When the reaction O-H* + RuCp2 → O-Ru(C5H5)* + CpH (RuCp2 = bis(cyclopentadienyl)ruthenium) on model Ru native oxide: disordered RuO2 overlayer on Ru(0001), 3.8 OH per nm² (1.57 nm² cell) is calculated with r2SCAN+rVV10 (remark: one patch of a glass that a learned potential made), the product-state length of the newly formed Ru–O bond is 1.96 angstrom.
When the reaction Ru(tmm)(CO)3 → Ru(tmm)(CO)2* + CO (Ru(tmm)(CO)3 = tricarbonyl(trimethylenemethane)ruthenium) on (101)-oriented α-cristobalite SiO2 with single ≡Si–OH groups at a surface concentration of 4.9 nm⁻² (1.63 nm² cell) is calculated with r2SCAN+rVV10, the product-state length of the newly formed Ru–O bond is 2.28 angstrom.
When the reaction Ru(tmm)(CO)3 → Ru(tmm)(CO)2* + CO (Ru(tmm)(CO)3 = tricarbonyl(trimethylenemethane)ruthenium) on hydroxylated rutile SnO2 (110) slab with 4.7 terminal OH/nm² and 4.7 bridging OH/nm² (1.29 nm² cell) is calculated with r2SCAN+rVV10 (remark: sensitive to the slab's thickness), the product-state length of the newly formed Ru–O bond is 2.25 angstrom.
When the reaction Ru(cymene)(chd) → Ru(cymene)* + chd (Ru(cymene)(chd) = (1,3-cyclohexadiene)(p-cymene)ruthenium) on amorphous Ta2O5 with 4.7 OH per 100 Å² of surface (1.27 nm² cell) is calculated with r2SCAN+rVV10 (remark: one patch of a glass that a learned potential made; the slab has a lower form), the product-state length of the newly formed Ru–O bond is 2.14 angstrom.
We ran r2SCAN+rVV10 on the reaction Ru(dmbd)(CO)3 → Ru(dmbd)(CO)2* + CO (Ru(dmbd)(CO)3 = tricarbonyl(2,3-dimethylbutadiene)ruthenium) on bare amorphous Al2O3 (1.11 nm² cell) (remark: one patch of a glass that a learned potential made) and found that its product-state length of the newly formed Ru–O bond is 2.24 angstrom.
When the reaction Ru(tmm)(CO)3 → Ru(tmm)(CO)2* + CO (Ru(tmm)(CO)3 = tricarbonyl(trimethylenemethane)ruthenium) on bare noncrystalline HfO2 (1.19 nm² cell) is calculated with r2SCAN+rVV10 (remark: one patch of a glass that a learned potential made), the product-state length of the newly formed Ru–O bond is 2.13 angstrom.
When the reaction Ru(C6H6)(chd) → Ru(C6H6)* + chd (Ru(C6H6)(chd) = (benzene)(1,3-cyclohexadiene)ruthenium) on TiN(111) terminated by a full O overlayer where the next N plane would sit, with one H per three O (0.93 nm² cell) is calculated with r2SCAN+rVV10, the product-state length of the newly formed Ru–O bond is 2.13 angstrom.